Computed values

HfIn2, (001) film, about 13 Å thick, with Al for the outermost In by N12 -> N(E) within ~0.2 eV of EF 0.418 states/eV per atom
tetragonal Pd2PtTi in P4/mmm by HSE06 -> volume 15 Å³/atom
tetragonal CoVSrP2 (100) surface in I-4m2, 3.8 Å film by HSE06 -> max. atomic spin moment ms 1.985 Bohr magnetons
tetragonal Pt6LaSb in P4/mmm by r2SCAN -> N(E) within ~0.4 eV of EF 0.416 states/eV per atom
tetragonal AlPd2ScSr (100) surface in I-4m2, 6.4 Å film by r2SCAN -> WF 3.5 eV
monoclinic Bi3Y6TeSe2 in C2/m by PBEsol -> Debye temperature (elastic) 249.7 K
Cs2AgVS4 in Fddd, W substituting for V, 1 in 4 by r2SCAN -> M_tot per cell 1.011 Bohr magnetons, max. atomic spin moment ms 0.421 Bohr magnetons
tetragonal PdPtCoV in I-4m2 by r2SCAN (remark: doubtful) -> calculated Eg 0.0 eV
rhombohedral Zr3NO in R-3, V_N[0] center, 30-atom cell by HSEsol -> N(E) within ~0.4 eV of EF 0.340 states/eV per atom
monoclinic Al2Zn4Sc3 (010) surface in C2/m, 8.6 Å film by HSE06 (remark: doubtful: it includes the strain energy of another functional's geometry) -> E_surf 1.5 J/m2
Ba2EuCu6Al3 in C2/m by HSE06 -> calculated Eg 0.0 eV
CaMgAl4 in F-43m, Cd substituting for Al, 25% Cd by HISS+SOC -> N(E) within ~0.4 eV of EF 0.439 states/eV per atom